Calculated properties

[harmonic transition-state theory on r²SCAN+rVV10//rev-vdW-DF2] *H2O2 → *OOH + *H on CO*-precovered Ir(111), 7.8 CO* nm⁻², simulation cell of 1.03 nm² in the surface plane (remark: the same calculation in rev-vdW-DF2 missed its lab check on clean surfaces' barriers; the layer rearranges into a higher form than its reference, and a lower one may exist): log10 of the rate constant of the forward reaction in s⁻¹ at 200 °C = 8.2, log10 of the rate constant of the forward reaction in s⁻¹ at 300 °C = 9.1, log10 of the rate constant of the forward reaction in s⁻¹ at 400 °C = 9.7
[harmonic transition-state theory on optB88-vdW//rev-vdW-DF2] Si3H8* → SiH3SiH2SiH2* + H* on Si-terminated C54-TiSi2(111) with 5.9 I/nm² preadsorbed, simulation cell of 1.36 nm² in the surface plane (remark: the same calculation in rev-vdW-DF2 missed its lab check on clean surfaces' barriers; it may split as it lands; the layer has a lower arrangement that the search missed; the layer rearranges into a higher form than its reference, and a lower one may exist): log10 of the rate constant of the forward reaction in s⁻¹ at 200 °C = 3.7, log10 of the rate constant of the forward reaction in s⁻¹ at 300 °C = 5.0, log10 of the rate constant of the forward reaction in s⁻¹ at 400 °C = 5.9
[harmonic transition-state theory on optB88-vdW//rev-vdW-DF2] reaction Cu(hfac)(cod)* → Cu(hfac)* + cod* on Al-terminated θ-CuAl2(001) precovered with 15.9 Al per nm², 1.83 nm² cell, cod: 1,5-cyclooctadiene, hfac: hexafluoroacetylacetonate (remark: the same calculation in rev-vdW-DF2 missed its lab check on clean surfaces' barriers; the surface itself rearranges; the saddle has no imaginary mode on a rigid slab; may be too fast, as any rise to the separated fragments isn't counted): log10 of the rate constant of the forward reaction in s⁻¹ at 200 °C = 6.8, log10 of the rate constant of the forward reaction in s⁻¹ at 300 °C = 7.9, log10 of the rate constant of the forward reaction in s⁻¹ at 400 °C = 8.7
[harmonic transition-state theory on RPBE//rev-vdW-DF2] reaction MoHCp(CO)3* → MoHCp(CO)2* + CO* on Mo(110) precovered with 1.7 (Cp) per nm², simulation cell of 1.75 nm² in the surface plane (remark: an adsorbed state may be short-lived; it may split as it lands; an earlier saddle may be higher; may be too fast, as any rise to the separated fragments isn't counted): log10 of the rate constant of the forward reaction in s⁻¹ at 200 °C = 11.9, log10 of the rate constant of the forward reaction in s⁻¹ at 300 °C = 12.1, log10 of the rate constant of the forward reaction in s⁻¹ at 400 °C = 12.2
[harmonic transition-state theory on RPBE//rev-vdW-DF2] CO2* → CO* + O* on Rh(100) (remark: the reactant is unbound in this method, so this means little): log10 of the rate constant of the forward reaction in s⁻¹ at 200 °C = 11.5, log10 of the rate constant of the forward reaction in s⁻¹ at 300 °C = 11.9, log10 of the rate constant of the forward reaction in s⁻¹ at 400 °C = 12.1
[harmonic transition-state theory on RPBE//rev-vdW-DF2] the reaction Si2H6* + Cl* → SiH3SiH2* + HCl* on Si-terminated CoSi2(111) precovered with 9.0 Cl per nm², 1.12 nm² cell (remark: the surface itself rearranges; the layer rearranges into a higher form than its reference, and a lower one may exist; the barrier may be too high, as the path starts above the reactants' lowest state; may include a further rebuilding of the surface): log10 of the site-normalized forward rate constant in s⁻¹ at unit coverages, 200 °C = -25.5, log10 of the site-normalized forward rate constant in s⁻¹ at unit coverages, 300 °C = -19.1, log10 of the site-normalized forward rate constant in s⁻¹ at unit coverages, 400 °C = -14.6
[harmonic transition-state theory on optB88-vdW//rev-vdW-DF2] reaction (CH3)2NNH2* → N(CH3)2* + NH2* on Ru(0001) precovered with 2.5 acac per nm², 1.59 nm² cell, acac: acetylacetonate (remark: the same calculation in rev-vdW-DF2 missed its lab check on clean surfaces' barriers; may be too fast, as any rise to the separated fragments isn't counted): log10 of the rate constant of the forward reaction in s⁻¹ at 200 °C = 10.0, log10 of the rate constant of the forward reaction in s⁻¹ at 300 °C = 10.6, log10 of the rate constant of the forward reaction in s⁻¹ at 400 °C = 11.0
[harmonic transition-state theory on RPBE//rev-vdW-DF2] Cl transfer from adsorbed SiCl3F to the Ni/Si-terminated NiSi(010) surface (unit cell with b < a < c) to give SiCl2F* and Cl* (remark: the reactant is unbound in this method, so this means little): log10 of the rate constant of the forward reaction in s⁻¹ at 200 °C = 2.6, log10 of the rate constant of the forward reaction in s⁻¹ at 300 °C = 4.3, log10 of the rate constant of the forward reaction in s⁻¹ at 400 °C = 5.5
[harmonic transition-state theory on rev-vdW-DF2] CH2CH* → C2H2* + H* on the Al-terminated NiAl(100) surface (remark: this method missed its lab check on barriers): log10 of the rate constant of the forward reaction in s⁻¹ at 200 °C = 8.1, log10 of the rate constant of the forward reaction in s⁻¹ at 300 °C = 8.9, log10 of the rate constant of the forward reaction in s⁻¹ at 400 °C = 9.5, log10(k_rev/s⁻¹) at 300 °C, per site at unit coverages = 5.3
[harmonic transition-state theory on rev-vdW-DF2] the reaction Zr(C2H5)F3* + H* → ZrF3* + C2H6* on Al-terminated D023-ZrAl3(110) (remark: this method missed its lab check on barriers; the saddle is only one stage's, and another may be higher; DFT didn't follow the whole path): log10 of the site-normalized forward rate constant in s⁻¹ at unit coverages, 200 °C = 4.7, log10 of the site-normalized forward rate constant in s⁻¹ at unit coverages, 300 °C = 6.2, log10 of the site-normalized forward rate constant in s⁻¹ at unit coverages, 400 °C = 7.3, log10(k_rev/s⁻¹) at 300 °C, per site at unit coverages = 7.7
[harmonic transition-state theory on RPBE//rev-vdW-DF2] splitting of surface-bound SiH2Cl2 into adsorbed SiHCl2 and one hydrogen adatom on the silicon-terminated (10-12) face of NbSi2 precovered with 16.3 fluorine atoms per square nanometer, simulation cell of 1.53 nm² in the surface plane (remark: the surface itself rearranges; the layer rearranges into a lower form than its reference; it may split as it lands; the layer has a lower arrangement that the search missed; counts from the reactant's rearranged layer; may include a further rebuilding of the surface; no saddle, and the path may rise further; the reactant is unbound in this method, so this means little): log10 of the rate constant of the forward reaction in s⁻¹ at 200 °C = -4.2, log10 of the rate constant of the forward reaction in s⁻¹ at 300 °C = -1.2, log10 of the rate constant of the forward reaction in s⁻¹ at 400 °C = 0.9
[harmonic transition-state theory on RPBE//rev-vdW-DF2] AlH(CH3)2* dissociation to AlH(CH3)* and CH3* on the Al-terminated RuAl(100) surface at a precoverage of 5.6 Cl nm⁻², simulation cell of 1.07 nm² in the surface plane (remark: the barrier may be too high, as the path starts above the reactants' lowest state; the search may have missed a lower arrangement of the layer; no saddle was found on the path): log10 of the rate constant of the forward reaction in s⁻¹ at 200 °C = 6.0, log10 of the rate constant of the forward reaction in s⁻¹ at 300 °C = 7.5, log10 of the rate constant of the forward reaction in s⁻¹ at 400 °C = 8.5, log10(k_rev/s⁻¹) at 300 °C, per site at unit coverages = 5.5, log10(reaction probability per collision from the gas) at 300 °C, site blocking by the layer ignored = -4.4